Computed values

MS1 gives the (11-20) surface of MgPb2S3 (space group P-3m1) (12.0 Å film) (remark: doubtful: the cells may differ in a second way, such as a distortion that only some of them made, so their differences needn't come from the stated change) an E_vac − E_VBM of 5.1 eV.

HLE17 gives the (110) surface of CsBr2 (space group I4/mmm) (13.8 Å film) an E_vac − E_VBM of 7.1 eV.

rev-vdW-DF2 gives a thin (11-20)-oriented layer of Sr2AsI (around 9 Å in thickness, indices relative to the ordered structure's axes, outermost As exchanged for N) an E_vac − E_VBM of 2.9 eV.

r²SCAN predicts that an isolated sheet of C3NH5Br has an E_vac − E_VBM of 7.0 eV.

r²SCAN+rVV10 predicts that an isolated sheet of HfVSnS6 (space group Cm, No. 8) (thickness of 2 layers) has an E_vac − E_VBM of 6.4 eV.

HSE06+D3 gives an isolated sheet of ordered Hf0.5Zr0.5SSe (space group Cm, No. 8) (thickness of 2 layers) (remark: doubtful) an E_vac − E_VBM of 6.4 eV.

HSE06 predicts that a (100)-oriented surface of KBiO2 (space group C2/c, No. 15) (slab thickness = 6.4 Å) has an E_vac − E_VBM of 5.6 eV.

HSE06 predicts that a (110)-oriented surface of ordered Ga0.5Al0.5Sb (space group I-42d, No. 122) (slab thickness = 17.4 Å) has an E_vac − E_VBM of 5.0 eV.

HISS+SOC gives a (110)-oriented surface of ordered BaSe0.5Te0.5 (space group P4/mmm, No. 123) (slab thickness = 13.5 Å) an E_vac − E_VBM of 4.9 eV.

HSE12 gives a (001)-oriented surface of KNaZnO2 (space group C2/c, No. 15) (slab thickness = 8.9 Å) an E_vac − E_VBM of 4.8 eV.

GAM predicts that a sheet of Cu2TeCl6 has an E_vac − E_VBM of 6.0 eV.

HLE16 predicts that a (010)-oriented surface of Ga2AlAs3 (space group Cc, No. 9) (slab thickness = 10.4 Å) has an E_vac − E_VBM of 6.4 eV.